DFT results

LAK on r²SCAN geometries predicts that a Ga atom (bonded to 4 O at 1.83 to 1.90 Å) in amorphous InGaZnO4 (a-InGaZnO4) (no defects, quench #4) (remark: such values missed their lab check; a learned potential made the glass; the sign means little, as η is near 1) has a C_Q (e²qQ/h) of ⁷¹Ga of -14.7 MHz.